Simulation summary

formula	system	functional	remark	result
isolated slab with 8 metal-atom layers built from bulk P42/nmc Hf₀.₅Zr₀.₅O₂ in the (112) orientation	orientation referred to a 3.6 Å × 3.6 Å × 5.2 Å cell, cation planes alternately Hf and Zr, 1 surface O per 37 Å² on each face replaced with 2 F apiece	r2SCAN on r2SCAN+rVV10 geometries	not checked against measurements; it may have no barrier to the lower form; rough, as the bare film leaves this phase; only metastable	energy change from the bare film (per O replaced by 2 F, taking up HF and giving off H2O, negative if favorable) -2.821 eV
unsupported 6-cation-layer (101) slab cleaved from ferroelectric o-HfO₂ (Pca21)	polarized along c, with F⁻ adsorbates on the positive surface and fluorine substituted for oxygen on the negative, each at a coverage of 1 per 36 Å²	one-shot HSE06 on r2SCAN+rVV10 orbitals and geometries	not checked against measurements; the bare film is only metastable	energy change from the bare film (per pair of charges put on the faces, taking up HF and giving off H2O, negative if favorable) -4.249 eV; change in ionisation energy from the bare film (from the bulk band edge, mean of both faces) 0.80 eV
freestanding (100)-oriented antipolar Pbca ZrO₂ thin film with a thickness of 6 cation layers	indexing cell 10.1 Å × 5.3 Å × 5.1 Å, HF uptake of 1 per 27 Å² per side	one-shot HSE06 on r2SCAN+rVV10 orbitals and geometries	not checked against measurements; the bare film is only metastable	energy change from the bare film (per HF taken up, negative if favorable) -2.167 eV